We ran rev-vdW-DF2 on CHCHCH/Si-covered δ-Ni2Si(100) (b < a < c, Ni-terminated, 15.3 Si/nm²) (supercell area of 1.05 nm²) and found that its d(C_ads–Si_surf), shortest is 1.86 Å, its max. C-H bond length (adsorbate) is 1.11 Å and its length of the longest C-C bond within the adsorbed species is 1.47 Å.